| Compound | Space group | Case | Theory | E(ε) − E(0) [meV atom⁻¹] | Mean in-plane stress (negative in compression) [GPa] |
|---|---|---|---|---|---|
| AlScCu₂O₄ | No. 187 | +1.5% equibiaxial strain in (11-20) | rigid-ion Morse (force field) | 6.315 | 6.242 |